compound	case	functional	remark	result
gas-phase dissociation PH2(SiMe3)⁺ → PH2 + SiMe3⁺	-	ωB97M-V//ωB97X-D3(BJ)	not checked against measurements	dissociation energy D_0 1.05 eV
pair of neutral Sb and I atoms in vacuum	lowest-energy spin-unrestricted solution found	scalar-relativistic r²SCAN	-	number of spin-up minus spin-down electrons with the atoms 0.35 Å apart 2; number of spin-up minus spin-down electrons with the atoms 0.4 Å apart 2; number of spin-up minus spin-down electrons with the atoms 0.45 Å apart 2; number of spin-up minus spin-down electrons with the atoms 0.5 Å apart 2; number of spin-up minus spin-down electrons with the atoms 0.6 Å apart 2; number of spin-up minus spin-down electrons with the atoms 0.7 Å apart 4
bare Si(100) slab with p(2×2) dimer buckling	Ti atom (bonded to 4 N, and to 2 Si of the surface) of intact adsorbed Ti(NMe2)4, coverage = 0.85/nm2	HSE06 ΔSCF on r²SCAN+rVV10 geometries	not checked against measurements; partly dissociated, with a bond stretched by over 18%; less sure, as electrons probably drifted into a level that the hole pulls down; less sure for a transition metal in a compound	core-level Ti 2p3/2 binding-energy shift (relative to Ti bonded to 4 N in gaseous Ti(NMe2)4) 0.05 eV
θ-CuAl2 (101)[010] symmetric tilt grain boundary with Si replacing Al	solute coverage of 4.34 nm⁻²	r²SCAN + Landauer transport	this method missed its lab check on pure metals' clean boundaries; a lower structure of the clean boundary exists; may not be converged	excess specific resistance relative to the clean boundary 0.125 fΩ m²; area-normalized resistance 0.793 fΩ m²; electron reflection coefficient R (mean) 43.7 %; ballistic Landauer conductance per unit area 0.5503 ×10¹⁵ S/m²
amorphous In-Ga-Zn-O (In:Ga:Zn = 3:2:1)	O atom (neighbours In at 2.07 Å (which has 4 O), In at 2.26 Å (6 O), In at 2.30 Å (5 O), In at 2.33 Å (5 O); 2.94 Å from the defect) at an O vacancy (charge +1; the missing O was bonded to 3 In; nearest metals In at 2.1 Å, In at 2.4 Å, In at 3.2 Å, In at 3.3 Å and Ga at 3.5 Å)	LAK on r²SCAN geometries	a learned potential made the glass; it may ionize in a larger cell; this form is never the stable one in HSE06	s-like net spin within the atom's PAW radius 0.010 electrons; on-site p spin magnetisation within the PAW radius 0.019 electrons
amorphous In-Ga-Zn-O (In:Ga:Zn = 10:1:1)	hydroxyl's O at interstitial H (charge +1)	r²SCAN with a full core hole	such values missed their lab check; a learned potential made the glass; some sites aren't minima in HSE06; some sites include a lasting rearrangement of the glass	shift of the onset of the O K-edge absorption (relative to the same atom without the defect, mean over the 4 sites where it's bonded to 2 In) 2.14 eV; mean shift of the O K-edge absorption onset for the 4 sites coordinated by 2 In and 1 Zn, relative to the same atom in the defect-free structure 2.18 eV; shift of the onset of the O K-edge absorption (relative to the same atom without the defect, mean over the 7 sites where it's bonded to 3 In) 1.95 eV; shift in the centre of gravity of the O K-edge absorption with respect to the same atom in the absence of the defect, mean across 15 sites 0.98 eV; shift in the center of gravity of the O K-edge absorption spectrum relative to the same atom in the defect-free structure, lowest value among 15 sites 0.57 eV; maximum signed shift among 15 sites of the O K-edge NEXAFS centroid from that of the same atom in the defect-free cell 1.30 eV
gas-phase dissociative ionization e⁻ + Si(allyl)Cl3 → Si(allyl)Cl2 + Cl⁺ + 2 e⁻	-	B2GP-PLYP-D3(BJ)//ωB97X-D3(BJ)	not checked against measurements	0 K thermochemical limit for the reaction 17.60 eV
amorphous SiO2 with 4.1×10¹⁴ OH/cm²	reaction [C5H9O2]* + MoO2Cl2 → Cl* + [C5H9O2]MoO2Cl at a full inhibitor layer of pivalic acid (bound by tBuCOOH + OH* → C5H9O2* + H2O; 2.8 per nm²), lateral cell area 1.45 nm², under 10 Pa of gas	transition-state theory on optB88-vdW//r²SCAN+rVV10	not checked against measurements; one patch of a glass that a learned potential made; the slab has a lower form; with estimated vibrations	log10(net TOF / s⁻¹) at 250 °C, without competing reactions -11.2; log10(net TOF / s⁻¹) at 400 °C, without competing reactions -8.9; log10(net TOF / s⁻¹) at 550 °C, without competing reactions -7.3